compound, symmetry, case, method, remark, result
vacancy-ordered double perovskite Cs2PtCl6, -, +0.8% uniaxial strain along [110], vdW-DF3-opt1, -, "strain energy 0.086 meV atom⁻¹; σ (uniaxial, tension positive) 0.178 GPa"
Pd2 Si4 Ti1 Zr1, Pm, -1.5% biaxial strain in the (001) plane, PET-OMat-S (machine-learned potential), -, "strain energy 4.299 meV atom⁻¹; average in-plane normal stress (+ tensile, − compressive) -2.750 GPa"
C18H8N4O2, C2/m, +1% uniaxial strain along [100], r²SCAN+D3(BJ)-ATM, -, "strain energy 0.029 meV atom⁻¹; σ (uniaxial, tension positive) 0.107 GPa"
Cu1 S2 Sc5 Se6, R3m, +1% biaxial strain in the (0001) plane, CHGNet 0.3.0+D3(BJ) (machine-learned potential), -, "strain energy 0.760 meV atom⁻¹; average in-plane normal stress (+ tensile, − compressive) 0.522 GPa"
Co2 Ge1 Si1, Cm, -1.6% uniaxial strain along [001], MACE-MPA-0 (machine-learned potential), -, "strain energy 2.603 meV atom⁻¹; σ (uniaxial, tension positive) -4.243 GPa"
B4BiAsSb2, Amm2, -0.8% biaxial strain in the (001) plane, PET-OMat-S (machine-learned potential), -, "strain energy 1.465 meV atom⁻¹; average in-plane normal stress (+ tensile, − compressive) -1.651 GPa"
B1 Fe3, I-42m, -3.6% biaxial strain in the (100) plane, PET-OMat-S (machine-learned potential), -, "strain energy 21.50 meV atom⁻¹; average in-plane normal stress (+ tensile, − compressive) -10.51 GPa"
Ir1 P1 Sb1, P21/c, -0.8% biaxial strain in the (001) plane, DFT (PBEsol), -, "strain energy 2.881 meV atom⁻¹; average in-plane normal stress (+ tensile, − compressive) -3.128 GPa"
M-Nb2O5, -, "+2% uniaxial strain along [110], other dimensions held", DFT (PBEsol), -, "strain energy 5.196 meV atom⁻¹; σ (uniaxial, tension positive) 5.593 GPa"
CoNi3Si4, Pmc21, -1.5% biaxial strain in the (001) plane, DFT (PBEsol), doubtful, strain energy 4.444 meV atom⁻¹
Mo1 Nb2 Ni1 Ti2, P4mm, -1.5% biaxial strain in the (110) plane, SevenNet-l3i5 (machine-learned potential), -, "strain energy 3.080 meV atom⁻¹; average in-plane normal stress (+ tensile, − compressive) -2.111 GPa"
SrGaSiH, P3m1, -2.4% biaxial strain in the (10-10) plane, DFT (PBEsol), -, "strain energy 8.696 meV atom⁻¹; average in-plane normal stress (+ tensile, − compressive) -3.036 GPa"
GaSc2N3, Cmcm, -3% biaxial strain in the (100) plane, DFT (PBEsol), -, "strain energy 18.01 meV atom⁻¹; average in-plane normal stress (+ tensile, − compressive) -7.532 GPa"
As1 Ga3 In1 Sb3, R3m, -2% uniaxial strain along [11-20], vdW-DF2, -, "strain energy 2.380 meV atom⁻¹; σ (uniaxial, tension positive) -1.131 GPa"
Ag1 Ni4 Se8, F-43m, +0.8% uniaxial strain along [111], PET-OMAD-S (machine-learned potential), -, "strain energy 0.239 meV atom⁻¹; σ (uniaxial, tension positive) 0.480 GPa"
Nb5 Pd1 Ta1 Ti1, Immm, -1.2% uniaxial strain along [100], PET-MAD-S 1.6 (machine-learned potential), -, "strain energy 0.748 meV atom⁻¹; σ (uniaxial, tension positive) -1.150 GPa"